First-principles data

The ligand transfer O* + SOCl2 → O-SOCl* + Cl*, which hands Cl to a top Si atom (originally bonded to 4 O) on amorphous SiO2 with 1.4 free OH per nm² (1.45 nm² cell) was studied in transition-state theory on ωB97M-V//r2SCAN+rVV10 (remark: not checked against measurements; one patch of a glass that a learned potential made; the barrier may be largely the molecule's release from another site; the site is in a strained three-membered ring; the surface is metastable, as it has a lower form), where its log10 of the reaction rate per free site (s⁻¹) from the gas at 1 Torr and 150 °C equals -13.3, its log10 of the reaction rate per free site (s⁻¹) from the gas at 1 Torr and 250 °C equals -10.7, its log10 of the reaction rate per free site (s⁻¹) from the gas at 1 Torr and 350 °C equals -8.9, its log10 k (k in s⁻¹) at 150 °C, starting from the adsorbed state equals -9.4, its log10 k (k in s⁻¹) at 250 °C, starting from the adsorbed state equals -5.1 and its log10 k (k in s⁻¹) at 350 °C, starting from the adsorbed state equals -2.2.

the gas-phase dipolar dissociation e⁻ + Rh(CO)₄ → Rh(CO)₃⁻ + CO⁺ + e⁻ was studied in PBE0-D3(BJ)//ωB97X-D3(BJ) (remark: not checked against measurements), where its 0 K thermochemical threshold energy equals 12.71 eV.

Al substituting for Si at the (110) twin boundary in MnP-type NiSi (substituting for Si 1.9 Å from the boundary plane, one solute atom per 0.68 nm²) was studied in DFT (r2SCAN) (remark: not checked against measurements), where its impurity segregation energy with respect to a substitutional lattice site in bulk NiSi (negative if bound) equals 0.00 eV.

the gas-phase reaction WF6 + Si(OCH3)(OSiH3)3 → W(CH3O)F5 + SiF(OSiH3)3 (second reactant: a molecular model of a methoxy group; surface modeled: silica) was studied in PBE0-D3(BJ)//ωB97X-D3(BJ) (remark: not checked against measurements; part of the path wasn't followed, so the barrier may be higher), where its ΔH‡(298 K) from separated reactants on the singlet surface equals 54.2 kJ/mol.

CH₂NH₂(ads) on Cu(111) was studied in rev-vdW-DF2, where its closest C(ads)–Cu(surf) contact equals 2.02 angstrom, its closest N(ads)–Cu(surf) contact equals 2.06 angstrom, its intra-adsorbate C–H bond length equals 1.10 angstrom, its intra-adsorbate C–N bond length equals 1.49 angstrom and its intra-adsorbate N–H bond length equals 1.02 angstrom.

Within rev-vdW-DF2//r2SCAN+rVV10, HCl on GaN(101̄0) with NH₂ on all top Ga sites and H on all top N sites, one per site (coverage 1.01 per nm², reacted: split into Cl (unbound) and H (on N), 1 Cl-H bond opened) (remark: not checked against measurements; other products may be lower) is found to have a reactive adsorption energy from the gas (negative if exothermic) of -1.52 eV.

Within r2SCAN with semicore states, a Zn atom (bonded to 4 O at 1.92 to 2.11 Å) in low-density amorphous InGaZnO₄ (5.24 g/cm³) (defect-free, melt-quenched sample 4) (remark: such values missed their lab check; a learned potential made the glass) is found to have a ⁶⁷Zn C_Q of -18.6 MHz.

Within hybrid DFT (HSE06), the point defect Cᵢ in 2H-AlN (spin-polarized, total moment 1 μB at charge state -1 and 0 μB at charge state -2, not the lowest-energy structure but a metastable one at charge state -2) is found to have a (-/2-) charge transition level above the VBM of 4.62 eV and a (-/2-) charge transition level below the CBM of 0.97 eV.

Within PBE0-D3(BJ)//ωB97X-D3(BJ), the reaction of Al(CH₃)₃ with CH₃OH to form Al(CH₃O)(CH₃)₂ and CH₄ in the gas phase is found to have a H(products) − H(reactants) at 298 K of -139.8 kJ/mol.

Within RPBE//rev-vdW-DF2, Al(CH₃CH(CH₂)CH₃)3F* + TiF₃* → Al(CH₃CH(CH₂)CH₃)2F* + Ti(CH₃CH(CH₂)CH₃)F₃* on the Al-terminated Al₃Ti(110) surface (remark: this method puts whole depositions too far uphill) is found to have a reaction energy with each species adsorbed separately of -0.51 eV.

the gas-phase reaction NbEt5 → NbEt4 + Et was studied in ωB97M-V//PBE0-D3(BJ) (remark: not checked against measurements), where its ΔH_diss(298 K) of the bond equals 179.9 kJ/mol, its Gibbs energy change on reaction at 298 K and 1 bar equals 107 kJ/mol, its Gibbs energy change on reaction at 500 K and 1 bar equals 61 kJ/mol and its Gibbs energy change on reaction at 700 K and 1 bar equals 17 kJ/mol.

The reaction S(g) → S(surface) on Ru(0001) surface carrying 7.9 adsorbed sulfur atoms per nm², with no termination before adsorption (in-plane supercell area: 0.76 nm2) was studied in RPBE//r2SCAN+rVV10 (remark: r2SCAN+rVV10 missed its lab check), where its average ΔE of reaction over the coverage range from zero to the present coverage equals -4.75 eV.

H atom transfer from adsorbed CH₃C(CH₃)N to the Si-terminated NiSi₂(111) surface, leaving CH₃C(CH₂)N* was studied in RPBE//rev-vdW-DF2, where its barrier height from the adsorbed reactant to the transition state equals 1.41 eV.

the dissociative attachment process e + SiF₃(O₂CH) → F⁻ + SiF₂(O₂CH) in the gas phase was studied in CCSD(T)//ωB97X-D3(BJ) (remark: not checked against measurements), where its 0 K thermochemical threshold energy equals 3.51 eV.

Within rev-vdW-DF2//r2SCAN+rVV10, (cyclopentadienyl)tris(dimethylamido)hafnium adsorbed on a full inhibitor layer of methanesulfonic acid (bound by MeSO3H + NH2* → CH3SO3* + NH3; 3.4 per nm²) on amorphous Si₃N₄ with surface densities of 4.3 NH₂ and 4.3 NH per nm² (1.16 nm² periodic slab model) (remark: not checked against measurements; one patch of a glass that a learned potential made; the slab has a lower form) is found to have an adsorption energy of the intact molecule, negative when bound of -0.71 eV.

Within B2GP-PLYP-D3(BJ)//ωB97X-D3(BJ), the gas-phase dissociative electron attachment e⁻ + tmeda → (CH3)2NCHCH2N(CH3)2 + H⁻ (parent molecule: tetramethylethylenediamine) (remark: not checked against measurements) is found to have a 0 K thermochemical threshold energy of 3.18 eV.

the gas-phase reaction SeMe(OtBu) → SeMe + OtBu was studied in a collision-limit estimate on ωB97M(2)//PBE0-D3(BJ) (remark: not checked against measurements), where its log10 k∞ (s⁻¹), upper bound, 200 °C equals -7.2, its log10 k∞ (s⁻¹), upper bound, 300 °C equals -2.7 and its log10 k∞ (s⁻¹), upper bound, 400 °C equals 0.5.

Within PBEsol + a Boltzmann size-effect model, Heusler AgAuZn₂ (single-crystalline, specularity parameter p = 0, average over crystal orientations) (remark: not checked against measurements; its bulk resistivity comes from a calculation that missed its lab check) is found to have a resistivity at 295 K for a film thickness of 5 nm of 14.1 μΩ·cm, a resistivity at 295 K for a film thickness of 10 nm of 10.4 μΩ·cm, a resistivity at 295 K for a film thickness of 20 nm of 8.34 μΩ·cm and a resistivity at 295 K for a film thickness of 50 nm of 7.09 μΩ·cm.

Within ωB97M-V//ωB97X-D3(BJ), the gas-phase ion-pair formation e⁻ + Sn(tBu)(NMe2)3 → Sn(tBu)(NMe2)2⁺ + NMe2⁻ + e⁻ (remark: not checked against measurements) is found to have a 0 K thermochemical threshold energy of 7.97 eV.

the reactant complex of the gas-phase reaction MoH2Cp2 + HOSiH2OSiH2OH → MoH(OSiH2OSiH2OH)Cp2 + H2 (singlet; second reactant: a molecular model of a pair of neighbouring silanols; surface modeled: silica) was studied in ωB97M-V//ωB97X-D3(BJ) (remark: not checked against measurements), where its enthalpy minus the summed enthalpies of the isolated reactants, all at 298 K equals -58.8 kJ/mol.

the gas-phase reaction Cu(dmap)2 → Cu(dmap) + dmap (dmap: 1-dimethylamino-2-propoxo) was studied in PBE0-D3(BJ), where its length of the Cu-O bond to the dissociating ligand before dissociation equals 1.863 angstrom, its length of the Cu-N bond to the dissociating ligand before dissociation equals 2.061 angstrom, its sum of Wiberg-Mayer bond orders to the leaving ligand equals 0.64, its net Bader charge on the leaving group in the reactant equals -0.55 e and its unrelaxed electronic dissociation energy equals 418 kJ/mol.

The reaction Al(C2H5)3* → Al vacancy + Al(C2H5)3(g) at a top Al atom (originally bonded to 4 F and 2 O) on amorphous-state AlOF (rebuilt surface structure, A_cell = 1.39 nm²) was studied in r2SCAN+rVV10 (remark: not checked against measurements; a state may be metastable; one site of one small amorphous model), where its desorption energy of the volatile etch product equals 2.01 eV.

Al(CH₂CHCH₂)I₂(a) → Al(CH₂CHCH₂)I(a) + I(a) on RhAl(110)-Al/Rh was studied in r2SCAN+rVV10//rev-vdW-DF2 (remark: the same calculation in rev-vdW-DF2 missed its lab check; the top lies below the separated reactants or products), where its barrier height from the adsorbed reactant to the transition state equals -0.01 eV and its energy of the activated complex relative to the reactant in the gas phase equals -3.87 eV.

Within r2SCAN+rVV10, one Zn atom on defect-free freestanding single-layer 1T-HfS₂ (adsorbed state, 48-atom supercell of the sheet) is found to have a top filled electronic level, measured from the vacuum level on the side where the atom sits of -5.91 eV and a lowest unoccupied level relative to vacuum on the atom side of -5.09 eV.

Within ωB97M-V//ωB97X-D3(BJ), the gas-phase protolysis SiH3N(CH3)2 + HCl → SiH2ClN(CH3)2 + H2 is found to have a H(products) − H(reactants) at 298 K of -102.1 kJ/mol, a ΔG_rxn (100 °C, 1 bar) of -90.6 kJ/mol, a ΔG_rxn (200 °C, 1 bar) of -87.4 kJ/mol, a ΔG_rxn (300 °C, 1 bar) of -84.4 kJ/mol and a ΔG_rxn (400 °C, 1 bar) of -81.5 kJ/mol.

thermal ALD of Ir on Ir(111) from IrCp(CO)2, then HCOOH (doses: 10 Pa for 2 s then 100 Pa for 10 s, with 5 s purges) was studied in a mean-field microkinetic model on optB88-vdW//rev-vdW-DF2 (worse than guessing on published processes) (remark: this model missed its lab check; the precursor already loosens a ligand as it lands; the model has no sink for the precursor's carbon, so any that stays limits growth; no growth of Ir, with solid C favoured; that may be false, as this functional puts deposition too far uphill), where its net Ir growth per cycle at 100 °C equals 0.00 atoms/nm², its net Ir growth per cycle at 200 °C equals 0.00 atoms/nm², its net Ir growth per cycle at 300 °C equals 0.00 atoms/nm² and its net Ir growth per cycle at 400 °C equals 0.00 atoms/nm².

the gas-phase dissociative ionization e⁻ + Hf(NHMe)(OMe)3 → Hf(OMe)3 + NHMe⁺ (rearranged) + 2 e⁻ was studied in PBE0-D3(BJ)//ωB97X-D3(BJ) (remark: not checked against measurements), where its 0 K thermochemical threshold energy equals 10.10 eV.

Within LAK + defect scattering theory, off-center B on Al's site in CuAl2 (space group I4/mcm) (remark: not checked against measurements) is found to have an average residual resistivity per at.% over crystal directions, dilute limit of 7.28 μΩ cm per at.%.

Within LAK on r2SCAN geometries, an O atom (bonded to 3 In and 1 Zn; 3.36 Å from the defect) at an O vacancy (charge 0; the missing O was bonded to 2 In and 2 Zn; nearest metals In at 1.8 Å, In at 2.2 Å, Zn at 2.4 Å, Zn at 3.0 Å and Zn at 3.4 Å) in non-crystalline In–Ga–Zn oxide with [In]:[Ga]:[Zn] = 1:1:4 (remark: such values missed their lab check; a learned potential made the glass; it may ionize in a larger cell) is found to have a ¹⁷O quadrupolar coupling constant C_Q of -2.42 MHz.

the reaction CHCHCHC* → CCHCHC* + H* on Si/Ti-terminated C54-TiSi2(131) (axes a < b < c) was studied in harmonic transition-state theory on r2SCAN+rVV10//rev-vdW-DF2 (remark: the same calculation in rev-vdW-DF2 missed its lab check on barriers), where its log10(kf/s⁻¹) at 200 °C equals 2.3, its log10(kf/s⁻¹) at 300 °C equals 4.2, its log10(kf/s⁻¹) at 400 °C equals 5.5 and its log10 of the backward rate constant in site⁻¹ s⁻¹ at 300 °C and unit coverages equals 8.7.

antipolar orthorhombic (Pbca) Hf0.5Zr0.5O2 with Ca on 3.12% of the cation sites and compensating vacancies on 1.56% of the O sites (clamped to the polar phase's (111) plane at -1% biaxial strain, in its own lowest orientation, one quasi-random Zr16Hf15CaO63 cell) was studied in DFT (r2SCAN) (remark: not checked against measurements), where its pseudocubic short-axis length equals 5.022 angstrom, its median of the three pseudocubic lattice parameters equals 5.085 angstrom and its longest edge of the pseudocubic cell equals 5.243 angstrom.

Within ωB97M-V without VV10//ωB97X-D3(BJ), gaseous Ca(O2CH)2 (name: bis(formato)calcium) (remark: not checked against measurements) is found to have a mean static electronic polarizability volume α′ of 8.33 Å^3.